Calculated properties

LAK run on MgCdS2 (P3m1) finished: cell volume per atom = 24.6 Å³/atom
r2SCAN run on ordered Cs2Sn0.5Ge0.5Cl6 (R-3m, No. 166) finished: formation energy from the elements = -1.73 eV per atom